{"compound": "stannite Ag₂CdGeSe₄", "system": "magnesium replacing silver (MgAg), 1 out of 8", "method": "SevenNet-l3i5 (machine-learned potential)", "substitution energy [eV]": -2.0}
{"compound": "α-TiCr₂", "system": "hafnium replacing titanium (HfTi), 1 out of 8", "method": "r2SCAN", "substitution energy [eV]": 0.1}
{"compound": "Hf6O", "space_group": "C2/m", "system": "N substituting for O, 1 in 4", "method": "r2SCAN+rVV10", "remark": "doubtful: it includes the strain energy of another functional's geometry", "substitution energy [eV]": 1.8}
{"compound": "NbVCo₂Ge₂ (niobium vanadium cobalt germanide)", "space_group": "Pm, #6", "system": "iridium replacing cobalt (Ir_Co) (site 1 of 8), 1 out of 16", "method": "HSE06", "remark": "doubtful: it includes the strain energy of another functional's geometry", "substitution energy [eV]": -0.6}
{"compound": "titanium ditelluride", "space_group": "P6₃mc, #186", "system": "bismuth replacing tellurium (BiTe) (site 1 of 2), 1 out of 16", "method": "rVV10", "substitution energy [eV]": 1.2}
{"compound": "GaAl₃As₂Sb₂", "space_group": "P4̄m2, #115", "system": "tin replacing gallium (SnGa), 1 out of 4", "method": "PET-OMat-S+D3(BJ) (machine-learned potential)", "substitution energy [eV]": 0.7}
{"compound": "CaPdBN", "space_group": "P4/nmm, #129", "system": "strontium replacing calcium (SrCa), 1 out of 16", "method": "WC", "remark": "doubtful: it includes the strain energy of another functional's geometry", "substitution energy [eV]": 0.3}
{"compound": "Ti₅NbC₃ (titanium niobium carbide)", "space_group": "C2/m, #12", "system": "magnesium replacing titanium (MgTi) (site 2 of 4), 1 out of 20", "method": "PBEsol", "substitution energy [eV]": 2.2}